{"compound": "Cd₃S₂Se", "space_group": "C2/c, monoclinic", "method": "DFT (PBEsol)", "average volume per atom [Å^3/atom]": 21}